At the DFT-r2SCAN level, an isolated sheet of MoSeTe (+2.4% in-plane biaxial strain) shows a mean NN distance of 2.612 Å, a vertical distance between the top and bottom atoms of 3.560 Å, a shortest bond length from Se to its first coordination sphere of 2.546 Å and a longest Se–X distance (X = first-shell neighbor) of 2.567 Å.
According to DFT-PBE, MgCu2HfO4 (space group No. 187) (lattice parameters set to MgCu2TiO4 values) has a mean NN distance of 2.037 Å and a ⟨dNN⟩ (Hf site, 5-fold coordination) of 2.051 Å.
According to DFT-r2SCAN, BaFCl (space group P4/nmm) (on the lattice of PbFCl) has a mean NN distance of 2.742 Å and a ⟨dNN⟩ (Ba site, 4-fold coordination) of 2.564 Å.
At the DFT-r2SCAN level, InGa2Sb3 (space group No. 119) (+2.4% biaxial (100) strain at constant perpendicular cell length) shows a mean NN distance of 2.734 Å, a shortest bond length from Ga to its first coordination sphere of 2.707 Å and a longest Ga–X distance (X = first-shell neighbor) of 2.734 Å.
According to DFT-PBE, Sr3ZrMoO7 (space group I4mm) (on the lattice of Sr3TiMoO7) has a mean NN distance of 2.127 Å and a ⟨dNN⟩ (Zr site, 6-fold coordination) of 2.017 Å.
According to DFT-PBE, Pb2ZrTiO6 (space group P4mm) (-3.6% biaxial strain in the (100) plane, other dimensions held) has a mean NN distance of 2.056 Å, a shortest bond length from Pb to its first coordination sphere of 2.489 Å and a longest Pb–X distance (X = first-shell neighbor) of 2.550 Å.
At the DFT-PBE level, WGeSi (space group No. 107) (+1.5% biaxial (001) strain at constant perpendicular cell length) shows a mean NN distance of 2.653 Å, a shortest bond length from W to its first coordination sphere of 2.679 Å and a longest W–X distance (X = first-shell neighbor) of 2.764 Å.
According to DFT-PBEsol, CrMoN2 (space group No. 8) (biaxial ε∥ = -1.2%, (100) plane) (remark: doubtful: the cells may differ in a second way, such as a distortion that only some of them made, so their differences needn't come from the stated change) has a mean NN distance of 2.017 Å, a shortest bond length from Mo to its first coordination sphere of 2.049 Å and a longest Mo–X distance (X = first-shell neighbor) of 2.161 Å.
According to DFT-PBEsol, MnNbSi2 (space group P21) (+1.6% uniaxial strain along [010], other dimensions held) has a mean NN distance of 2.394 Å, a shortest bond length from Mn to its first coordination sphere of 2.299 Å and a longest Mn–X distance (X = first-shell neighbor) of 2.299 Å.
At the DFT-PBE level, cotunnite-type SrH2 (-3.6% biaxial (001) strain at constant perpendicular cell length) shows a mean NN distance of 2.441 Å, a shortest bond length from H to its first coordination sphere of 2.377 Å and a longest H–X distance (X = first-shell neighbor) of 2.980 Å.
At the DFT-PBE level, Pb3HgMgTe5 (space group No. 160) (ε = +2.4% along [0001], all other strain components zero) shows a mean NN distance of 3.160 Å, a shortest bond length from Pb to its first coordination sphere of 3.246 Å and a longest Pb–X distance (X = first-shell neighbor) of 3.350 Å.
At the DFT-PBE level, SrCaAl2O6 (space group No. 123) (ε = +1.5% along [001], all other strain components zero) shows a mean NN distance of 2.061 Å, a shortest bond length from O to its first coordination sphere of 1.899 Å and a longest O–X distance (X = first-shell neighbor) of 1.923 Å.